Computed values

Formula	Space group	Functional	Theoretical band gap Eg [eV]
Hg2Cd5S7	No. 119	HSE	1.40